Simulation summary

- gaseous Pd(NH2)(acac)⁻, doublet, anion of: (acetylacetonato)(amido)palladium: ωB97X-D3(BJ) Hirshfeld charge of the palladium atom 0.34 e, amido ligand charge (Hirshfeld) -0.56 e, Hirshfeld fragment charge q(acac) -0.78 e, unpaired spin population on palladium from Hirshfeld analysis 0.81, Hirshfeld spin population ρs(amido) 0.12, Hirshfeld spin population on the acetylacetonato ligand 0.08